Computed values

SeZn, point defect P(Zn), defect charge +1, concentration 1e20 cm⁻³, carrier-phonon scattering not included | r²SCAN + T-matrix and Boltzmann transport (remark: this method missed its lab check on dopants that give free carriers; the defect's scattering is probably a little low) | lattice thermal conductivity at 300 K with defect scattering from force-constant changes only: 8.44 W/m·K
reaction 1/2 Pt(s) + PtF6(g) → 3/2 PtF4(s) | r²SCAN+rVV10//rev-vdW-DF2 (remark: this method missed its lab check, putting depositions too far uphill) | reaction energy without zero-point or thermal corrections: -2.85 eV | ΔrG at 200 °C, pi = 1 bar for every gas: -1.74 eV | ΔrG at 300 °C, pi = 1 bar for every gas: -1.52 eV | ΔrG at 400 °C, pi = 1 bar for every gas: -1.31 eV
the reaction CH3CH2I* → CH3CHI* + H* on Ru(0001) precovered with 1.3 cod per nm², 1.59 nm² cell, cod: 1,5-cyclooctadiene | rev-vdW-DF2 (remark: this method missed its lab check on clean surfaces' barriers; a lower path, on which other bonds change too, may exist; a reactant or product has no intact minimum; the clean surface's cell may differ in width; the clean surface's value is doubtful; further bonds break past the saddle) | ΔΔE_TS (covered − clean, each vs. gas phase): 0.90 eV
InAl3P4 (P-43m), Ce on In's site, an ordered alloy, with the pure elements as reservoirs | HSE06 (remark: a hybrid suits this metal reservoir poorly; not checked against measurements) | formation energy (EF = Eg/2): -1.06 eV | preferred defect charge q with the electron chemical potential at mid-gap: 0.00 e | E_f(q = +1, EF = E_VBM): -1.07 eV | E_f(q = 0, EF = E_VBM): -1.06 eV
a-InGaO (In:Ga = 1:5), Ga atom (bonded to 5 O; 3.90 Å from the defect) at interstitial H (charge -1; as a hydroxyl; nearest metals Ga at 2.2 Å, Ga at 2.4 Å, In at 2.7 Å, In at 3.0 Å and Ga at 3.2 Å) | LAK on r²SCAN geometries (remark: such values missed their lab check; a learned potential made the glass; metals trap two of the electrons, and in HSE06 such forms are almost never as stable as charge +1; includes a lasting rearrangement of the glass) | NQCC C_Q for Ga-71: -29.1 MHz
(001)-oriented ferroelectric KNbO3 film (P4mm) sandwiched between short-circuited VN(001) electrodes, 16 cation planes thick, ending in NbO2 below and KO above, rock-salt VN strained to fit the film, started as one domain, polarized toward the top interface, polarity named as it started | PBEsol on r²SCAN+rVV10 geometries (remark: not checked against measurements; the film split into two opposed domains, so its polarization and field are only means; carriers spilled into the film in r2SCAN+rVV10, so barriers and fields reflect a pinned band edge, not the interface; rough, as the potential in the film isn't linear) | Ez in the film (+z along the out-of-plane polarization): -1.2 MV/cm
bilayer of α-In2Se3-type Al2Se3 (fourfold side down) in AbBcA BaAcB stacking, site order: bottom to top, uppercase = anion | rev-vdW-DF2 with spin-orbit coupling (remark: not checked against measurements; rough, as the gap is nearly or fully closed) | absolute Γ-point VBM position (referenced to the vacuum above): -6.570 eV | contribution of layer 1 from the bottom to the valence band maximum: 0.00 % | contribution of layer 2 from the bottom to the valence band maximum: 100 % | conduction band edge at M with respect to the vacuum level above the slab: -6.508 eV | fraction of the CBM state localized on layer 1 from the bottom: 98 % | fraction of the CBM state localized on layer 2 from the bottom: 2 %
GaAlAs2 (P-4m2) with S on 6.25% of the As sites (1.4×10²¹ cm⁻³), ordered alloy, periodic array of neutral dopants, at the undoped r2SCAN lattice, no spin-orbit coupling | r2SCAN (remark: not checked against measurements) | Ec(Γ) − E_CBM in the undoped host: 0.074 eV | dopant-induced change in the offset of the zone-center conduction valley from the band edge: -0.117 eV | energy of the electron valley a fraction 0.94 from Γ toward M, referenced to the CBM, undoped host: 0.303 eV | doped-minus-undoped energy of the conduction valley at 0.94 of the way from Γ to M relative to the conduction band edge: 0.055 eV
TiN (Fm-3m), open step along [11-2] on the Ti-ended (111) surface, unreconstructed, one layer high, from the vicinal (375) surface with terraces 7.4 Å wide, second lowest-energy edge termination in PBEsol at midway chemical potentials, whose least coordinated atom is Ti with 2 neighbours, stoichiometric, mean over the Ti atoms with 3 neighbours within 2.53 Å | PBEsol | z − z_bulk (z along the outward normal of the vicinal surface): -0.10 angstrom | average relative bond-length change Δd/d_bulk: -3.9 % | occupied d-band center relative to the Fermi level: -2.52 eV
NNb (Fm-3m), tensile axis [111], superimposed isotropic tension held at 2 GPa, remaining stresses relaxed, with the hydrostatically expanded crystal as the stress and strain reference | r2SCAN (remark: in r2SCAN the structure is unstable, or nearly so, even before it's strained) | strain perpendicular to both the pulling direction and [1-10] at 1% axial extension: -0.4 % | strain perpendicular to both the pulling direction and [1-10] at 2.5% axial extension: -1.0 % | strain perpendicular to both the pulling direction and [1-10] at 5% axial extension: -1.9 % | strain perpendicular to both the pulling direction and [1-10] at 7.5% axial extension: -2.8 % | strain perpendicular to both the pulling direction and [1-10] at 10% axial extension: -3.6 % | strain perpendicular to both the pulling direction and [1-10] at 12.5% axial extension: -4.6 %
InP, point defect Co(In), ground-state configuration in each charge state | DD-r²SCAN | isotropic elastic dipole in charge state -1 with the Fermi level at the VBM (positive for lattice expansion): -6.7 eV
alpha-Al2O3 (R-3c), C on Al's site next to C on Al's site, charge -2, Ci symmetry, local vibrational mode: the 5th highest of 5 | r2SCAN | proportion of the vibrational mode's kinetic energy carried by an O neighbour 1.31 Å away from the C of the defect (greater share of 2 such neighbours): 0.27 | fraction of the mode's kinetic energy on an O atom 1.31 Å from the defect's C (smaller fraction of 2 such atoms): 0.27 | fractional contribution to the mode's kinetic energy from the defect's other carbon atom: 0.12 | kinetic energy distribution (KED) fraction for one of the two C atoms in the defect: 0.12 | mode kinetic energy fraction on the larger contributor of 2 nearby Al atoms: 0.07 | normalised kinetic energy distribution (KED) weight of the Al atom contributing less to the mode out of 2 nearby: 0.07
a-GaZnO (Ga:Zn = 5:1), O atom (bonded to 2 Ga and 1 Zn; 3.89 Å from the defect) at interstitial H (charge -1; as a hydroxyl; nearest metals Ga at 2.4 Å, Ga at 2.5 Å, Ga at 2.5 Å, Ga at 2.6 Å and Zn at 2.6 Å) | HSE06 on r²SCAN geometries (remark: such values missed their lab check; a learned potential made the glass; metals trap two of the electrons; includes a lasting rearrangement of the glass) | ¹⁷O quadrupolar coupling constant C_Q: 6.04 MHz
HfN (Fm-3m), point defect Ar(i), ground-state configuration, Ar kicks out N and occupies its site, 4 N + 6 Hf neighbours, host N off lattice sites, μ_Ar from Ar(g) | r²SCAN+rVV10 on rescaled r²SCAN geometries (remark: not checked against measurements; the small cell strains the interstitial, raising its energy) | dissolution energy neglecting zero-point vibrations: 13.74 eV | zero-point-corrected dissolution energy (zero-point term from r²SCAN): 13.81 eV
ceria (CeO2) (Fm-3m), point defect P(i), optimal growth conditions for doping, P at -1.75 eV on a chemical-potential scale where the pure element is 0 | r²SCAN with HSE06 band edges (remark: a lower state may be missing; an unsure finite-size correction; not checked against measurements) | E_f(q = +5, EF = E_VBM): -8.54 eV | formation energy (EF = Eg/2): 0.54 eV
reaction Cu(P(CH3)3)(Cp)* → Cu(cyclo[CCHCHCHCH])(P(CH3)3)* + H* on Al-terminated θ-CuAl2(001) precovered with 6.6 CH3 per nm², 1.83 nm² surface supercell | rev-vdW-DF2 (remark: this method missed its lab check on clean surfaces' barriers; the layer rearranges into a higher form than its reference, and a lower one may exist; it binds differently on the clean surface) | ΔΔE_TS (covered − clean, each vs. gas phase): 1.17 eV
SiH3CH3* → SiH2CH3* + H* on Si-terminated C54-TiSi2(111) with 5.9 I/nm² preadsorbed, 1.36 nm² surface supercell | optB88-vdW//rev-vdW-DF2 (remark: the same calculation in rev-vdW-DF2 missed its lab check on clean surfaces' barriers; the layer has a lower arrangement that the search missed; the layer rearranges into a higher form than its reference, and a lower one may exist; it binds differently on the clean surface; the clean surface's value is doubtful) | ΔΔE_TS (covered − clean, each vs. gas phase): 0.79 eV
4H-CSi (P63mc), C(i)-C(Si), 4H polytype, charge -1, spin 1/2, on the quasi-cubic site of Si, about Cs symmetry, nucleus: Si with 4 C at 1.88 Å, 2.72 Å from the atom with the most spin, mean of 2 alike | DD-PBE0 on HSE06 geometries | atomic spin population (Voronoi partitioning): 0.031 electrons
MgSe2Zn (P-4m2), point defect Pd(Zn), ordered phase of the alloy | HSE06 (remark: less sure for a partly filled d or f shell; a charge may not be stable; the host's gap may be too narrow) | double acceptor level (−/2−) above Ev: 2.90 eV | double acceptor level (−/2−) below Ec: 0.05 eV
amorphous In-Ga-Zn oxide (In:Ga:Zn = 1:1:2), O atom (bonded to 2 Ga and 1 Zn; 3.10 Å from the defect) at an O vacancy with one H 3.7 Å away (charge -1; as H on metal; the missing O was bonded to 2 Ga and 1 Zn; the metals nearest to the vacant site are Zn at 1.4 Å, In at 1.9 Å, Zn at 2.3 Å, Ga at 3.0 Å and Zn at 3.3 Å) | HSE06 on r²SCAN geometries (remark: such values missed their lab check; a learned potential made the glass; metals trap two of the electrons, and in HSE06 such forms are almost never as stable as charge +1) | ¹⁷O quadrupolar coupling constant C_Q: 5.64 MHz
product complex of the gas-phase abstraction Al(CH3CH(CH3)O)(CH3)2 + O → Al(CH3C(CH3)O)(CH3)2 + OH, triplet multiplicity | ωB97M-V//ωB97X-D3(BJ) (remark: not checked against measurements) | H(298 K) − ΣH(free reactants, 298 K): -258.3 kJ mol⁻¹
monoclinic HfO2 (P21/c), Li(i)-Sr(Hf), net magnetization 1 μB (q = +2), 0 μB (q = +1) | HISS | mass-weighted displacement ΔQ between charge states +2 and +1: 3.43 amu^½ Å | peak atomic displacement for the +2/+1 charge-state pair: 0.26 angstrom
BN, primary B recoil, h-BN structure, bonded to 3 N, 192-atom cell, 0 K, r2SCAN+rVV10 lattice parameters, PKA direction [-0.54 -0.46 1 0.4] in four-index notation, 43° off-bond, 0.8 Å impact parameter on the B atom 5.0 Å ahead, individual trajectory, recoil energy 32.6 eV | r²SCAN molecular dynamics | displacement of the primary knock-on atom from its lattice site at 258.31 fs: 4.61 angstrom | displacement of the primary knock-on atom from its lattice site at 384.69 fs: 4.13 angstrom
clean AlN(000-1)-2×2 with Al adatoms, neutral Sc atom on Al's site, 1.00 nm² cell | r²SCAN+rVV10 | mean length of the Sc atom's bonds to the host (in an adatom's place): 2.04 Å | average scandium–host bond length (scandium in the second atomic layer): 2.12 angstrom | mean length of the Sc atom's bonds to the host in the fourth atomic layer: 2.05 angstrom | d_avg of the Sc–host bonds with Sc in atomic layer 6: 2.05 angstrom